First-principles data

[HSE06] ZnAuAg3 in Cm (remark: doubtful: the k-mesh, or the interpolation on it, may be too coarse): N(E) within ~0.4 eV of EF = 0.242 states/eV per atom
[r2SCAN] MnGaGe in P4/nmm, substitutional Zr on the Mn site (ZrMn), 1 of 8 replaced: N(E) within ~0.4 eV of EF = 0.453 states/eV per atom, spin polarization near the Fermi level = -15.87 %, net μ_spin per cell = 21.85 μ_B, largest atomic spin magnetic moment = 3.409 μ_B
[PBEsol] Ti4Ni2P3 in Amm2, neutral Ti vacancy (VTi) (site 2 of 3), calculated in a cell of 36 atoms: N(E) within ~0.4 eV of EF = 0.648 states/eV per atom
[HSEsol] NbWMo2Te8 in P-6m2, Se substituting for Te (site 1 of 4), 1 in 32 (remark: doubtful: the cells may differ in a second way, such as a distortion that only some of them made, so their differences needn't come from the stated change): N(E) within ~0.4 eV of EF = 0.246 states/eV per atom
[EV93] YGa2Sb in P4/mmm: N(E) within ~0.4 eV of EF = 0.371 states/eV per atom
[r2SCAN+D3(BJ)] V12CuGe3 in Pmmm, neutral Cu on the vanadium site (Cu(V)) (site 3 of 5), calculated in a cell of 32 atoms: N(E) within ~0.4 eV of EF = 1.110 states/eV per atom
[r2SCAN+rVV10] TaWMo2N4 in P-3m1: N(E) within ~0.4 eV of EF = 0.347 states/eV per atom
[AM05] WMo2CrN4 in P3m1 (remark: doubtful: the average over energy may be far from the value at the Fermi level itself, and can even change the other way): N(E) within ~0.4 eV of EF = 0.507 states/eV per atom
[r2SCAN] Ta4InC2P in P-6m2: N(E) within ~0.4 eV of EF = 0.357 states/eV per atom
[OFR2] Ca4SnP in P4/mmm, neutral Ca on the Sn site (CaSn), calculated in a cell of 24 atoms: N(E) within ~0.4 eV of EF = 0.578 states/eV per atom
[r2SCAN+SOC] TiNbAl2 in P4/mmm, substitutional Ta on the Nb site (TaNb), 1 of 8 replaced: N(E) within ~0.4 eV of EF = 0.562 states/eV per atom
[PBEsol] Hf4ZrC5 in I4/mmm, neutral Hf vacancy (VHf) (site 2 of 2), calculated in a cell of 50 atoms: N(E) within ~0.4 eV of EF = 0.229 states/eV per atom
[r2SCAN] TiRhCoZn in F-43m, neutral Co on the Zn site (CoZn), calculated in a cell of 32 atoms: N(E) within ~0.4 eV of EF = 0.344 states/eV per atom, spin polarization near the Fermi level = 22.46 %, net μ_spin per cell = 3.261 μ_B, largest atomic spin magnetic moment = 1.998 μ_B
[HSEsol] Sc2C (discandium carbide) in P-3m1: N(E) within ~0.4 eV of EF = 0.560 states/eV per atom
[rev-vdW-DF2] PdGeSe4 in P-1, substitutional Sb on the Ge site (SbGe), 1 of 6 replaced: N(E) within ~0.4 eV of EF = 0.372 states/eV per atom
[PBEsol] Y6ZnSe5 in C2/m: N(E) within ~0.4 eV of EF = 0.400 states/eV per atom
[r2SCAN+SOC] LaHfGe3 in P63/mmc, neutral He interstitial, 30-atom cell: N(E) within ~0.4 eV of EF = 0.236 states/eV per atom
[r2SCAN+D3(BJ)] 1T-vanadium disulfide in P-3m1, substitutional In on the vanadium site (In(V)), 1 of 9 replaced: N(E) within ~0.4 eV of EF = 0.450 states/eV per atom, spin polarization near the Fermi level = 75.82 %, net μ_spin per cell = 7.015 μ_B, largest atomic spin magnetic moment = 1.294 μ_B
[r2SCAN] LaYP2 in P4/mmm, neutral La vacancy (VLa), calculated in a cell of 32 atoms: N(E) within ~0.4 eV of EF = 0.350 states/eV per atom
[r2SCAN] Ni3AuC in Pm-3m, Ga substituting for Au, 1 in 8: N(E) within ~0.4 eV of EF = 0.724 states/eV per atom, spin polarization near the Fermi level = -9.93 %, largest atomic spin magnetic moment = 0.175 μ_B
[HISS] Ta3RuSe8 in Cm, substitutional Sb on the Se site (SbSe) (site 3 of 4), 1 of 16 replaced (remark: doubtful: the cells may differ in a second way, such as a distortion that only some of them made, so their differences needn't come from the stated change): N(E) within ~0.4 eV of EF = 0.238 states/eV per atom
[PBEsol] Mg6Ag5Sn in C2/m: N(E) within ~0.4 eV of EF = 0.286 states/eV per atom
[HSE06] SrPtIn in P31m, Sn substituting for In, 1 in 9: N(E) within ~0.4 eV of EF = 0.406 states/eV per atom
[HSE06] Ba3ZrCr2O9 in P-3m1, neutral H in an interstitial position (H(i)), calculated in a cell of 30 atoms: N(E) within ~0.4 eV of EF = 0.084 states/eV per atom, spin polarization near the Fermi level = 100 %, net μ_spin per cell = 9 μ_B, largest atomic spin magnetic moment = 2.234 μ_B